Simulation summary

When the recoil ejection of HfF5 from the surface of initially bare amorphous HfO2, then modified (O replaced by 2 F: 5.0 per nm²) (kick along the outward normal to the group HfF5 as a whole with ligands that it shared with its neighbours, which has 1 Hf-F and 4 F-Hf bonds to the surface and whose Hf lies 1.87 Å below the highest atom, 1.19 nm² cell at 0 K, one trajectory after a recoil of 13.05 eV) is calculated with r2SCAN molecular dynamics (remark: a learned potential made the glass), the local moment μ(HfF5) (within atomic spheres, t = 17.03 fs) is 0.00 Bohr magnetons, the local moment μ(HfF5) (within atomic spheres, t = 38.03 fs) is 0.00 Bohr magnetons, the local moment μ(HfF5) (within atomic spheres, t = 59.03 fs) is 0.00 Bohr magnetons, the local moment μ(HfF5) (within atomic spheres, t = 82.43 fs) is 0.00 Bohr magnetons, the local moment μ(HfF5) (within atomic spheres, t = 106.57 fs) is 0.00 Bohr magnetons and the local moment μ(HfF5) (within atomic spheres, t = 130.6 fs) is 0.00 Bohr magnetons.